Simulation summary

Calculations on a sheet of H2CdO2 (P-3m1) (1 layer) with PBEsol+D3(BJ) yield a cleavage energy Ecl of 0.97 J/m2.
Calculations on an isolated sheet of GeTiO3 (R-3, #148) (2 layers) with r2SCAN+rVV10 yield a cleavage energy Ecl of 0.28 J/m2.
Calculations on an isolated sheet of rhombohedral graphite (C) (R-3m, #166) (2 layers) with rev-vdW-DF2 yield a cleavage energy Ecl of 0.39 J/m2.
With SevenNet-0+D3(BJ) (machine-learned potential), we obtain for an isolated sheet of portlandite (CaH2O2) (3 layers) a cleavage energy Ecl of 0.49 J/m2.
With r2SCAN+rVV10, we obtain for an isolated sheet of Y2GeI2 (R-3m, #166) (2 layers) a cleavage energy Ecl of 0.22 J/m2.
Calculations on a sheet of WSTe (P63mc) (4 layers) with PET-MAD-S 1.6+D3(BJ) (machine-learned potential) yield a cleavage energy Ecl of 0.52 J/m2.
Calculations on an isolated sheet of GaTe (R3m, #160) (1 layer) with PBE+D3(BJ) yield a cleavage energy Ecl of 0.31 J/m2.
With PET-OMat-S+D3(BJ) (machine-learned potential), we obtain for an isolated sheet of 1T-SnS2 (3 layers) a cleavage energy Ecl of 0.33 J/m2.
Calculations on a sheet of MoSeTe (Pm) (1 layer) with PBE+D3(BJ) yield a cleavage energy Ecl of 0.53 J/m2.
With MACE-MPA-0+D3(BJ) (machine-learned potential), we obtain for a sheet of MgCdCl4 (P2/c) (2 layers) a cleavage energy Ecl of 0.22 J/m2.
Calculations on an isolated sheet of SnCuO2 (P4mm, #99) (1 layer) with PBE+D3(BJ) yield a cleavage energy Ecl of 0.35 J/m2.
With non-SCC DFTB+LJ (tight binding), we obtain for an isolated sheet of BN (P-6m2, #187) (3 layers) (remark: doubtful: it includes the strain energy of another functional's geometry) a cleavage energy Ecl of 0.62 J/m2.